DFT results

We ran r2SCAN+rVV10 on Ag3Bi3SnSe8 [R-3m] and found that its stiffness matrix element C11 is 95.0 GPa, its stiffness matrix element C12 is 39.7 GPa, its stiffness matrix element C13 is 42.6 GPa, its stiffness matrix element C33 is 72.9 GPa, its stiffness matrix element C44 is 21.3 GPa and its stiffness matrix element C14 is -5.3 GPa.
We ran r2SCAN+rVV10 on orthorhombic SrSn2Te3 [Immm] and found that its modulus of rigidity is 21.2 GPa, its Young's modulus is 54.5 GPa, its negative ratio of transverse to axial strain is 0.28, its ρ is 5.80 g/cm3, its hydrostatic bulk modulus is 42.1 GPa and its universal anisotropic index is 5.2.